First-principles data

atomic nitrogen adsorbed as a layer on Ir(100), surface cell area 1.19 nm² / rev-vdW-DF2 / Φ at 0.8 adsorbates per nm² 5.82 eV / mean Bader charge per adsorbate at 0.8 per nm² -0.81 e / Φ at 5.0 adsorbates per nm² 5.79 eV / mean Bader charge per adsorbate at 5.0 per nm² -0.76 e / Φ at 6.7 adsorbates per nm² 5.80 eV / mean Bader charge per adsorbate at 6.7 per nm² -0.76 e
amorphous In-Ga-Zn oxide (In:Ga:Zn = 2:3:1), O atom (bonded to 1 Ga and 2 Zn; to 1 In, 1 Ga and 2 Zn without the defect; 3.14 Å from the defect) at interstitial H (charge -1; as a hydroxyl; nearest metals Ga at 2.3 Å, Zn at 2.5 Å, In at 2.6 Å, Ga at 3.1 Å and In at 3.1 Å) / r2SCAN (remark: such values missed their lab check; a learned potential made the glass; metals trap two of the electrons, and in HSE06 such forms are almost never as stable as charge +1; includes a lasting rearrangement of the glass; the sign means little, as η is near 1) / ¹⁷O quadrupole coupling C_Q (eQV_zz/h) 3.85 MHz / ηQ 0.96
β-Ga2O3, substitutional Sr on the Ga site, on Ga bonded to 6 O at 2.00 Å on average, magnetization 1 μB per cell at charge +2 and 2 μB per cell at charge +1 / r2SCAN (remark: the same atoms are lower as another defect; the spin is unsure; may be a broken-symmetry spin state; one charge would lose its carrier to a band; such energies were too low in their lab check) / vertical emission energy for radiative capture of an electron by the defect in charge state +2 2.55 eV
insertion channel of the gas-phase SiF2 + SiH(CH3)3 reaction leading to CH3Si(CH3)2SiHF2 / PBE0-D3(BJ)//ωB97X-D3(BJ) (remark: the same calculation in ωB97M-V missed its lab check on activation energies) / singlet TS enthalpy relative to isolated reactants (T = 298 K) 69.6 kJ/mol